First-principles data

formula  space group  system  theory  avg. NN distance rNN [Å]  mean bond length between the Ni site and its 12 nearest neighbours [Å]
FeRhNiAl  Pmmm, No. 47  on the lattice of FeRhPtAl  DFT-PBEsol  2.618  2.687